Computed values

Zn2SnTe3 (P3m1), on the lattice of Zn2GeTe3; LDA; theoretical direct gap Eg,dir: 1.006 eV
W3Mo5N8 (Cm); r2SCAN+rVV10; density of states N(E) averaged over approximately EF ± 0.4 eV: 0.341 states/eV per atom
SnAsSe3, sheet, +4.8% uniaxial strain in its plane, at right angles to a shortest lattice vector, other dimensions held; LDA; E_vac − E_CBM: 4.9 eV
Mg3Zn5O8 (Pm), Pm order with 46% unlike pairs; PBEsol; ΔHf: -2.0 eV atom⁻¹
W3Mo2CrN6 (C2/m), +2.4% biaxial strain in the (001) plane, other dimensions held; r2SCAN+rVV10; density of states N(E) averaged over approximately EF ± 0.4 eV: 0.392 states/eV per atom; spin polarization ratio near the Fermi energy: 8.93 %; maximum atom-resolved spin moment: 2.659 μ_B
wurtzite AlN (P63mc); HSE06; theoretical bandgap: 5.9 eV; vs measured: band gap 6.2 eV (adamantine, 300 K)
MoAl (#65); PET-OMat-S (machine-learned potential) (remark: without LO-TO splitting); top zone-centre optical mode: 355 1/cm
MgZnSi2O6 (R3); SevenNet-l3i5 (machine-learned potential); average volume per atom: 9 A^3/atom